Computed values

r²SCAN predicts that orthorhombic perovskite TaNaO3 in Pnma, no. 62 has a net spin moment of 0.0 μB per atom.
r2SCAN+rVV10 gives Nb2TaFeSe10 in Pm, no. 6 (remark: the magnetic order is undecided) a net spin moment of 0.2 μB per atom.
r²SCAN predicts that Tb2Er3Ge4 in P21/c (remark: 4f moments left out) has a net spin moment of 0.0 μB per atom.
r²SCAN gives Al2Cu4La in Pnma, no. 62 a net spin moment of 0.0 μB per atom.
r²SCAN gives V2Ca2O7 in P-1, no. 2 a net spin moment of 0.0 μB per atom.
r2SCAN+rVV10 gives MgP2 in Pna21, no. 33 a net spin moment of 0.0 μB per atom.
r2SCAN+rVV10 predicts that Zr3GaN4 in Pm-3m, no. 221 has a net spin moment of 0.0 μB per atom.
r2SCANh gives Zn2SiO4 in Pbca, no. 61 a net spin moment of 0.0 μB per atom.
r2SCAN+rVV10 predicts that Y3SiN2 in P63/mmc, no. 194 has a net spin moment of 0.0 μB per atom.
r²SCAN predicts that G-phase Al12Mn has a net spin moment of 0.0 μB per atom.
r²SCAN predicts that V3In12CoO28 in Imm2, no. 44 (remark: the magnetic order is undecided) has a net spin moment of 0.0 μB per atom.
r2SCAN+rVV10 predicts that CdHgSe2 in P-4m2, no. 115 has a net spin moment of 0.0 μB per atom.
LDA predicts that TaTe2 in P63/mmc, no. 194 has a net spin moment of 0.0 μB per atom.
HSE06 gives SnLa2CaO6 in R-3, no. 148 a net spin moment of 0.0 μB per atom.
r2SCAN+rVV10 predicts that Fe8Ga in I4/mmm has a net spin moment of 2.3 μB per atom.
r²SCAN predicts that Pd5Ca in P6/mmm, no. 191 has a net spin moment of 0.0 μB per atom.
r²SCAN gives Ca2ThHf6O16 in R-3 a net spin moment of 0.0 μB per atom.
r²SCAN predicts that RuTa4 in I4/m, no. 87 has a net spin moment of 0.0 μB per atom.
r²SCAN gives BiIn2S4 in P4/nnc a net spin moment of 0.0 μB per atom.
r2SCAN+rVV10 gives LiIrSn4 in I4/mcm a net spin moment of 0.0 μB per atom.
r2SCAN+rVV10 predicts that olivine-type ZnNa2Cl4 has a net spin moment of 0.0 μB per atom.
GGA-PBEsol gives BaBi2O6 in P-31m a net spin moment of 0.0 μB per atom.
r²SCAN gives ZnIrNp2Ge2 in Pmc21, no. 26 (remark: the magnetic order is undecided) a net spin moment of 1.2 μB per atom.
r²SCAN gives Pd4La3 in R-3, no. 148 a net spin moment of 0.0 μB per atom.